crystal	case	functional	remark	reaction energy for separately adsorbed reactants and products [eV]
the reaction CCCHCHCCC* → CCHCHCC* + C2* on Mo(110)	-	optB88-vdW//rev-vdW-DF2	not checked against measurements	-0.60
reaction Ru(tmm)* → Ru(CH2C(CH)CH2)* + H* on Ru(0001)	tmm: trimethylenemethane	r²SCAN+rVV10//rev-vdW-DF2	this method puts whole depositions too far uphill	-0.40